At the r2SCAN+rVV10 level, the band of the antisymmetric Si-O stretch of O bonded to two Si (mixed with the O-C stretch of CH3 bonded to O; one mode per cell) at the reacting site after the step O-H* + SiPh(OMe)3 → O-SiPh(OMe)2* + MeOH on amorphous SiO2 with 4.1 OH per nm² (1.5 nm² cell) (remark: one small patch, and a learned potential made the glass; the product may have lower forms) shows an average length of the stretching bonds of 1.639 Å, a Cartesian interatomic force constant along the bond of 22.9 eV/Å² and a share of the assigned vibration in the band of 63 %.
According to r2SCAN+rVV10, the band of the Si-N stretch of NH2 bonded to Hf and Si (the lower in wavenumber of 2 such; 2 modes per cell) at the reacting site before the step N-HfCl2(NH2)* + NH3 → N-HfCl(NH2)2* + HCl (earlier: HfCl4 binds at N-H and loses Cl as HCl, then NH3 replaces the grafted group's Cl with NH2, releasing HCl) on β-Si3N4(0001) (NH2: 6.0 nm⁻², NH: 6.0 nm⁻²) (simulation cell of 1.5 nm²) has an average length of the stretching bonds of 1.770 Å and a Cartesian interatomic force constant along the bond of 15.0 eV/Å².
According to DFT-PBEsol, the band of the C-C stretch of CH bonded to two C and Pt (mixed with the bend of CH bonded to two C and Pt; C-C stretch of CH3 bonded to C; the 3rd highest in wavenumber of 3 such; one mode per cell) at the reacting site after the step Pt(MeCp)Me3 → Pt(MeCp)Me2* + Me* on Ru(0001) covered by a quarter monolayer of hcp-hollow O in a (2×2) structure (simulation cell of 1.0 nm²) (remark: the product may have lower forms) has an average length of the stretching bonds of 1.427 Å.